[DFT-PBE] ZrTi3Mo4Si8 (C2, No. 5), neutral zirconium-on-titanium antisite defect (site 1 of 2), 32-atom cell, μi = μi(pure element) (remark: doubtful: it includes the strain energy of another functional's geometry): ΔEf = 0.28 eV
[DFT (LDA)] ZrS2, neutral zirconium monovacancy in a sheet, zirconium-rich, 36 atoms/cell: ΔEf = 7.25 eV
[PBE+D3(BJ)] ordered Mg0.375Zn0.625O (Pm, No. 6), neutral magnesium-on-zinc antisite defect (site 2 of 5), 32-atom cell, μi = μi(pure element) (remark: doubtful: it includes the strain energy of another functional's geometry): ΔEf = -2.24 eV
[DFT-PBEsol] Laves phase CsBi2 (Fd-3m, No. 227), neutral bismuth monovacancy, cesium-rich, 24 atoms/cell (remark: doubtful): ΔEf = 0.34 eV
[PET-MAD-S 1.6 (machine-learned potential)] Ti4C3N (R-3m, No. 166), neutral carbon monovacancy (site 1 of 2), 32-atom cell, μi = μi(pure element): ΔEf = 1.11 eV
[DFT-PBE] CoNiSi4 (P4/mmm, No. 123), neutral cobalt-on-nickel antisite defect, 24-atom cell, μi = μi(pure element) (remark: doubtful: it includes the strain energy of another functional's geometry): ΔEf = -0.24 eV
[LAK] Mg4H2O5 (P-3m1), neutral O vacancy (site 3 of 3), 44-atom cell, from the pure elements (remark: doubtful: it includes the strain energy of another functional's geometry): ΔEf = 7.42 eV
[DFT-PBE] ordered In0.6Al0.4P (Imm2, No. 44), neutral aluminum monovacancy, 30-atom cell, μi = μi(pure element): ΔEf = 4.83 eV
[DFT-PBE] GeC3 (P-4m2, No. 115), neutral interstitial fluorine, carbon-rich, 32 atoms/cell (remark: doubtful): ΔEf = 0.72 eV
[PW91] B1 TiC, neutral carbon monovacancy, titanium-rich, 32 atoms/cell (remark: doubtful: it includes the strain energy of another functional's geometry): ΔEf = -0.98 eV
[PET-OMat-S (machine-learned potential)] PbBi2TiO6 (R3, No. 146), neutral bismuth monovacancy (site 1 of 2), 30-atom cell, μi = μi(pure element): ΔEf = 3.61 eV
[DFT-r2SCAN] GeSiN2O (P1, No. 1), neutral silicon-on-germanium antisite defect, 30-atom cell, μi = μi(pure element): ΔEf = -2.90 eV
[DFT (LDA)] ordered Sn0.1Si0.4Ge0.5 (Cm, No. 8), neutral tin-on-silicon antisite defect (site 4 of 4), 30-atom cell, μi = μi(pure element): ΔEf = 0.24 eV
[AM05] clausthalite (PbSe), neutral selenium monovacancy, lead-rich, 32 atoms/cell (remark: doubtful: it includes the strain energy of another functional's geometry): ΔEf = 1.20 eV
[r2SCAN+rVV10] PbMgSeTe (R3m, No. 160), neutral tellurium-on-lead antisite defect, 28-atom cell, μi = μi(pure element): ΔEf = 2.18 eV
[DFT-r2SCAN] TiTaAl2 (C2/m, No. 12), neutral tantalum-on-aluminum antisite defect (next to 4 Al, 4 Ta and 4 Ti), 36-atom cell, μi = μi(pure element): ΔEf = 0.96 eV